Simulation summary

formula, case, functional, remark, result
homogeneous gas-phase protolytic reaction between W(CH₃)₄(NH₂)₂ and NH₃ producing W(CH₃)₃(NH₂)₃ and CH₄, -, transition-state theory with Eckart tunneling on r2SCAN-D4//ωB97X-D3(BJ), the same calculation in ωB97M-V missed its lab check on rates, log₁₀ of the second-order rate constant (cm³ molecule⁻¹ s⁻¹) in the infinite-pressure limit at 100 °C -21.4; log₁₀ of the second-order rate constant (cm³ molecule⁻¹ s⁻¹) in the infinite-pressure limit at 200 °C -20.0; log₁₀ of the second-order rate constant (cm³ molecule⁻¹ s⁻¹) in the infinite-pressure limit at 300 °C -19.0; log₁₀ of the second-order rate constant (cm³ molecule⁻¹ s⁻¹) in the infinite-pressure limit at 400 °C -18.2
amorphous In-Zn oxide (In:Zn = 2:1), "O atom (bonded to 3 In and 1 Zn; 3.99 Å from the defect) at an O vacancy holding two H (charge +2; as one H on metal and a hydroxyl; the missing O was bonded to 2 In and 2 Zn; nearest metals Zn at 2.2 Å, In at 2.2 Å, Zn at 2.3 Å, In at 2.6 Å and In at 2.9 Å)", LAK on r2SCAN geometries, such values missed their lab check; a learned potential made the glass; includes a lasting rearrangement of the glass, ¹⁷O quadrupolar coupling constant C_Q -0.88 MHz